Computed values

1. B segregated to the Σ7 (21-30)[0001] symmetric tilt GB in hexagonal close-packed Ru, at interstitial sites, 3.28 atoms nm⁻² of solute: r²SCAN (remark: the solute changed the boundary's structure) minimum B-Ru distance 2.07 Å, boron solute charge by Bader partitioning -0.14 e, solute-induced expansion normal to the boundary (relative to the clean boundary) 0.12 Å